Computed values

## a shorted capacitor of wurtzite Al0.75Sc0.25N (0001) between W(110) electrodes, 8 cation planes thick, ordered alloy with zigzag chains of the rarer cation, bcc W strained to fit the film, abrupt single-domain model, at the interface that the polarization points away from
r²SCAN+rVV10 results
remark: not checked against measurements; the electrode is strained by up to 6.7%
2D density of N(film)···W(electrode) close contacts: 20.9 per nm²
shortest N(film)–W(electrode) distance: 2.09 angstrom
⟨d⟩ of N(film)–W(electrode) contacts: 2.35 angstrom
2D density of Al(film)···W(electrode) close contacts: 20.9 per nm²
shortest Al(film)–W(electrode) distance: 2.76 angstrom
⟨d⟩ of Al(film)–W(electrode) contacts: 3.03 angstrom

## second intermediate in the aqueous cleavage of the Si-O bond of Si(OH)3-OSiH3 (a cluster model of SiO2) by water (helped by H3PO4), 3 further explicit waters, etchant at 1 mol/L, associative path; at this point: adduct
B3LYP-D4/C-PCM results
d(Si–O) for the bond to the leaving group: 1.789 angstrom

## gas-phase EI fragmentation pathway TiCl<sub>2</sub>(NH<sub>2</sub>)<sub>2</sub> + e⁻ → TiCl(NH<sub>2</sub>)<sub>2</sub> + Cl⁺ + 2e⁻
B2GP-PLYP-D3(BJ)//ωB97X-D3(BJ) results
remark: not checked against measurements
thermodynamic threshold (T = 0 K): 17.25 eV

## fluorinated α-Al<sub>2</sub>O<sub>3</sub>(0001) (15.3 bridging F/nm²) with adsorbed SiCl<sub>4</sub>, molecular adsorption, coverage 0.73 nm⁻²
RPA+rSE@PBEsol//r²SCAN+rVV10 results
remark: not checked against measurements
electronic adsorption energy ΔE<sub>ads</sub>, exothermic negative: -0.27 eV

## Pca2₁ ZrO<sub>2</sub> with 3.12% Mg on cation sites, compensated by vacancies on 1.56% of O sites, (001) film, +3% biaxial strain, one Zr<sub>31</sub>MgO<sub>63</sub> SQS
r²SCAN+rVV10 results
volumetric mass density: 5.660 g cm⁻³
effective IR-active phonon frequency: 272 cm^-1

## the reaction CH3I* → CH3* + I* on Rh(111)
r²SCAN+rVV10//rev-vdW-DF2 results
remark: not checked against measurements; the slab's lower magnetic state isn't used
ΔE<sub>rxn</sub> (species adsorbed separately): -1.64 eV

## cyclo[CH(SiCl<sub>2</sub>)CHCHCHCH](ads) → C5H5(ads) + SiCl<sub>2</sub>(ads) over Ni/Si-terminated NiSi (111)
rev-vdW-DF2 results
remark: not checked against measurements
ΔE<sub>rxn</sub> (species adsorbed separately): -0.20 eV

## HfIrSn in P-62m, r²SCAN geometry
LAK + Boltzmann transport with a constant mean free path results
remark: the same calculation in r2SCAN missed its lab check; so anisotropic that a polycrystal's value can lie far from the mean; numerically unsure, as it hardly conducts in one direction
Hall carrier concentration n<sub>H</sub> at 295 K (from the magnitude of the mean R<sub>H</sub>): 0.153 ×10²² cm⁻³

## a-Si<sub>3</sub>N<sub>4</sub>, reaction Si-N + HF → Si-F + H-N of one molecule with one Si-N bond, one bond chosen as representative, 1.75 Å long, coordination 4 N at the attacked Si and 3 Si at the leaving N, angles to the bond at that N 113° and 123°
r²SCAN+rVV10 results
remark: this method missed its lab check on reaction energies; a learned potential made the glass; other bonds change too; the molecule splits at another bond first; the attacked bond doesn't fully break
Δ<sub>r</sub>G at 25 °C and gas partial pressures of 1 bar each: 0.39 eV
Δ<sub>r</sub>G at 400 °C and gas partial pressures of 1 bar each: 1.01 eV
Δ<sub>r</sub>G at 900 °C and gas partial pressures of 1 bar each: 1.81 eV

## single V atom on freestanding 1T-HfSe<sub>2</sub> monolayer with two Se vacancies at nearest sites on opposite faces
r²SCAN+rVV10 results
remark: this method missed its lab check; the empty opening is metastable
binding energy at the most stable site, relative to the free atom (positive = bound): 3.85 eV
relative energy of the deepest site (zero: V atom in its bulk): 1.06 eV
energy at the most stable site relative to an adatom on the pristine sheet: -0.85 eV

## the gas-phase ligand exchange SiH2Cl2 + SiH3N(CH3)2 → SiHCl2N(CH3)2 + SiH4
r²SCAN-D4//ωB97X-D3(BJ) results
remark: not checked against measurements
enthalpy of reaction at 298 K: -34.0 kJ/mol

## bixbyite Y<sub>2</sub>O<sub>3</sub>, interstitial P atom (P<sub>i</sub>), chemical potentials referenced to the elemental phases
DFT-HSE06 results
remark: a lower state may be missing; not checked against measurements
formation energy for E<sub>F</sub> in the middle of the band gap: 2.43 eV
favored charge state for the Fermi level at the gap center: 3 e
formation energy at the VBM for charge state +3: -6.05 eV
formation energy at the VBM for charge state +1: 0.48 eV
formation energy at the VBM for charge state -1: 7.94 eV
formation energy at the VBM for charge state -3: 16.16 eV

## elementary step SiIOCH(CH<sub>2</sub>N(CH<sub>3</sub>)<sub>2</sub>)(CH<sub>3</sub>)* → SiOCH(CH<sub>2</sub>N(CH<sub>3</sub>)<sub>2</sub>)(CH<sub>3</sub>)* + I* on the nickel-terminated (100) surface of δ-Ni<sub>2</sub>Si (lattice parameters b < a < c)
RPBE//rev-vdW-DF2 results
remark: not checked against measurements
ΔE<sub>rxn</sub> (species adsorbed separately): -0.55 eV

## Si3Ge (P-4m2) with As on 1.56% of the Ge sites (1.9×10²⁰ cm⁻³), ordered alloy, periodic array of neutral dopants, at the undoped r2SCAN lattice, no spin-orbit coupling
LAK on r²SCAN geometries results
remark: the same calculation in HSE06 missed its lab check
calculated ΔE<sub>g</sub> (undoped host, same electron density, jellium background): 0.002 eV

## TaN in Fm-3m, Al randomly substituted for Ta, 5.8 defects per 100 lattice sites, i.e. 12% of the Ta sublattice, static lattice, directionally averaged
LDA + Kubo-Greenwood on PBEsol geometries results
remark: not checked against measurements; may be somewhat high, as the method gives the perfect crystal a resistivity too; the perfect host distorts too; part may come from the host's own distortion
residual resistivity ρ<sub>0</sub>: 74.6 μΩ-cm
specific residual resistivity of the defects ρ<sub>0</sub>/c: 13 μΩ cm per % of sites

## the reaction W(CH2)(CH3)* → W(CH3)* + CH2* on Si-terminated tetragonal WSi2(112)
RPBE//rev-vdW-DF2 results
remark: this method puts whole depositions too far uphill; the surface itself rearranges
ΔE<sub>rxn</sub> (species adsorbed separately): 0.07 eV

## cell of 16 MgO formula units in the NaCl structure with 2 Be substituting for Mg, unstressed Cm phase, single quasi-random configuration, pseudocubic frame with a ≤ b ≤ c
DFT (LDA) results
remark: not checked against measurements; includes local shifts around the defects
mean Mg polar displacement ⟨u<sub>a</sub>⟩: 0.025 angstrom
average polar shift of Mg in the b direction: 0.025 angstrom
mean Mg polar displacement along the c axis: 0.010 angstrom
ionic dipole moment per unit volume from formal charges: 18.8 μC cm⁻²

## wurtzite-structure GaN with 41.7% of its cation sites occupied by Sc, zero stress, one Ga<sub>28</sub>Sc<sub>20</sub>N<sub>48</sub> SQS supercell, coherent switching path through the planar layered-hexagonal structure
DFT-r2SCAN results
remark: not checked against measurements
ΔE<sub>sw</sub> (switching barrier): 147.7 meV per formula unit
ΔE between final and initial polarization states, E<sub>final</sub> − E<sub>initial</sub>, with dopants kept on their original sites: -1.4 meV per formula unit

## 4H-SiC in P6<sub>3</sub>mc, interstitial O atom next to an interstitial O atom (O<sub>i</sub>–O<sub>i</sub>), 4H polytype, charge +1, spin 1/2, about Cs symmetry, nucleus: Si with 1 O at 1.71 Å and 3 C at 1.84 to 1.86 Å, 2.53 Å from the atom with the most spin
PBEsol on HSE06 geometries results
remark: this charge is never the stable one
site spin magnetisation (Voronoi-cell integration): 0.009 electrons

## amorphous indium gallium oxide with an atomic In:Ga ratio of 3:1, In atom (bonded to 5 O; 3.26 Å from the defect) at an O vacancy holding two H (charge 0; as two H on metals; the missing O was bonded to 3 In; nearest metals In at 1.9 Å, In at 2.1 Å, In at 2.1 Å, In at 3.7 Å and In at 3.7 Å)
HSE06 on r²SCAN geometries results
remark: such values missed their lab check, which had only other elements; a learned potential made the glass
QCC C_Q for In-115: 219 MHz

## rutile TiO2 with 2 La for Ti and 2 F for O in 8 formula units, lowest arrangement found, stress-free, space group P1, the ideal rutile cell's axes a ≤ b
DFT-PBEsol results
remark: the same calculation in PBEsol on the r2SCAN+rVV10 structure missed its lab check; the rutile cell is partly reconstructed
clamped-ion permittivity ε<sub>∞</sub>,a: 4.98
clamped-ion permittivity along the b axis: 4.79
ε^∞_cc: 5.50

## one O2 molecule on free-standing graphene with a six-atom hole (one ring) whose 6 rim atoms are replaced by O, in its physisorption well on the way out
r²SCAN+rVV10 results
maximum atomic displacement in the sheet: 0.02 angstrom
total magnetization: 2 Bohr magnetons

## non-crystalline SiC hydrogenated to 42 at.% H (cell formula Si<sub>40</sub>C<sub>44</sub>H<sub>60</sub>), one NO molecule, at the limiting aperture of a single model cell, centered 1.58 Å from the closest atom of the undeformed glass, with a nearest contact of 1.41 Å from diffusant N to network H
rev-vdW-DF2 on r²SCAN+rVV10 geometries results
remark: not checked against measurements; the glass is a bond-switching model; the search can miss sites where the gas takes an electron or reacts; for the intact gas, which may also react with the glass; what the saddle joins is unconfirmed; the gas is partly an ion, which semilocal DFT favours; the top is approximate, as no saddle converged
percolation barrier for permeation through the glass, measured from the free gas: 0.58 eV
activation energy for diffusion, from the most stable site to the top of the easiest path through the glass: 0.87 eV

## isolated system of one neutral helium atom and one neutral iodine atom, lowest-lying state found, unrestricted orbitals
scalar-relativistic r²SCAN results
net number of unpaired electrons at 0.35 Å: 1
net number of unpaired electrons at 0.4 Å: 1
net number of unpaired electrons at 0.45 Å: 1
net number of unpaired electrons at 0.5 Å: 1
net number of unpaired electrons at 0.6 Å: 1
net number of unpaired electrons at 0.7 Å: 1

## gaseous WCl4(SMe), name: tetrachloro(methanethiolato)tungsten
ωB97M-V//ωB97X-D3(BJ) results
remark: not checked against measurements
electron affinity (adiabatic): 3.26 eV

## one Mo atom on free-standing pristine monolayer 1T-HfS2
HSE06+rVV10 on r²SCAN+rVV10 geometries results
remark: the same calculation in r2SCAN+rVV10 missed its lab check; may not be converged
binding energy at the most stable site, relative to the free atom (positive = bound): 3.06 eV
ΔE<sub>TS</sub> for atom permeation, referenced to the gas-phase atom: -0.16 eV

## gaseous Zr(OtBu)⁻, triplet, anion of: (tert-butoxo)zirconium
ωB97X-D3(BJ) results
charge on the Zr atom from Hirshfeld population analysis (HPA): -0.63 e
total Hirshfeld charge of the OC(CH₃)₃ fragment: -0.37 e
net Hirshfeld spin population at the Zr site: 1.96
net spin population on the t-butoxy moiety from Hirshfeld partitioning: 0.04

## cyclo[CH2CH2CH2CH2CH2CH2] adsorbed on Al-terminated γ-TiAl(110)
rev-vdW-DF2 results
remark: this method missed its lab check on binding energies
ΔG<sub>ads</sub> (harmonic approximation, 200 °C, 10 Pa): 0.70 eV
ΔG<sub>ads</sub> (harmonic approximation, 300 °C, 10 Pa): 0.91 eV
ΔG<sub>ads</sub> (harmonic approximation, 400 °C, 10 Pa): 1.12 eV

## diamond cubic Si in Fd-3m, Fe on Si's site, net spin 4 μB at charge 0 and 5 μB at charge -1
DFT-r2SCAN results
remark: the spin is unsure; such barriers missed their lab check, and real ones can be far lower
ΔE<sub>b</sub> for electron capture, q = 0 (classical, from potential energy curves along the configuration coordinate): 0.37 eV
nonradiative electron capture barrier in the Marcus approximation, charge state 0 before capture: 0.51 eV
ΔE<sub>b</sub> for h⁺ capture (Marcus), initial charge state -1: 0.34 eV

## gaseous GaMeF⁻, singlet, anion of: fluoro(methyl)gallium
ωB97X-D3(BJ) results
r(Ga-C): 2.088 angstrom
r(Ga-F): 1.889 angstrom
C–Ga–F valence angle: 95 deg

## bare Ta(110), surface Ta atom (bonded to 10 Ta, and to Cl and Al of the adsorbate; 0.1 Å above the adsorbate-free surface's top heavy atom) beside reacted AlCl3 (split into Al (on Ta) and 3 × Cl (on Ta)), coverage 0.81 per nm²
r²SCAN+rVV10 results
remark: other products may be lower
minimum bond distance r<sub>min</sub>(Ta–Ta): 2.85 angstrom
maximum bond distance r<sub>max</sub>(Ta–Ta): 3.31 angstrom
Ta–Cl(ads) bond length: 2.72 angstrom
Ta–Al(ads) bond length: 2.75 angstrom

## nitrogen-on-oxygen substitutional defect in InGaZnO<sub>4</sub> (amorphous, low density, 5.53 g/cm³), Fermi level at E<sub>c</sub>, reference states 1/2 N<sub>2</sub> and 1/2 O<sub>2</sub>, first shell of the O site before defect formation: Zn 1.82 Å, Ga 1.90 Å, In 2.21 Å, In 2.49 Å
HSE06 (relaxed in HSE06) results
remark: a learned potential made the glass; not checked against measurements, and a related check on crystals missed; one site in one model
formation energy in charge state +1: 6.49 eV
formation energy in charge state 0: 4.69 eV
formation energy in charge state -1: 3.45 eV